Task: estimate the HSE06 result for Ba2Se3 (space group Cmc21).
Answer: calculated width of the largest electronic gap close to EF 2.308 eV and calculated occupied-unoccupied gap 2.308 eV

Q: What does HSE06 give for MoLuN₃ (space group No. 161)?
A: The density ρ is 8.512 g cm⁻³, the ⟨dNN⟩ is 1.923 Å, the a-axis length is 5.469 Å, the unit cell dimension c is 14.14 Å and the average nearest-neighbor distance around Mo (CN = 3) is 1.828 Å.

Q: What does optPBE-vdW give for Ir₂WTi₃ (space group No. 123)?
A: The electronic DOS in a window of about ±0.2 eV centered on the Fermi energy is 0.668 states/eV per atom.

Task: estimate the HSEsol result for neutral hafnium on the zirconium site (HfZr) (next to 4 C and 2 N) in ZrHfCN (space group No. 119) (32-atom host supercell).
Answer: electronic DOS in a window of about ±0.4 eV centered on the Fermi energy 0.199 states/eV per atom

Task: estimate the vdW-DF3-opt1 result for a BiIrSc(110) slab (space group No. 216) (film 6.8 angstroms in thickness).
Answer: work function Φ 4.16 eV

Q: What does AM05 give for neutral arsenic on the gallium site (AsGa) (site 4 of 6) in Ga₃P₂As (space group No. 156) (48 atoms per supercell, pure elements as reference) (remark: doubtful: it includes the strain energy of another functional's geometry)?
A: The defect formation enthalpy ΔHf is 2.11 eV.

Q: What does r2SCAN+SOC give for a Pt₂Te(11-20) slab (space group No. 194) (film 7.8 angstroms in thickness)?
A: The electronic DOS in a window of about ±0.2 eV centered on the Fermi energy is 0.500 states/eV per atom.

Task: estimate the GGA-PBEsol result for GaInHf₄N₂ (space group No. 187).
Answer: second-order elastic constant C33 261.9 GPa, second-order elastic constant C44 112.6 GPa, isotropic Poisson ratio (VRH) 0.242, speed of sound (longitudinal, polycrystalline) 4.960 km/s, transverse elastic wave velocity in the polycrystal 2.894 km/s and Debye temperature from elastic constants 381.1 K